{"formula": "Sr3P4", "sg": "Fdd2", "case": "evaluated at temperature T = 300 K", "xc": "r²SCAN+rVV10", "cubic anharmonic force as a percentage of the harmonic force at classical thermal displacements": 21, "four-phonon percentage of the total scattering rate of heat-carrying phonons": 6, "percentage contribution of tunneling to thermal conductivity": 6}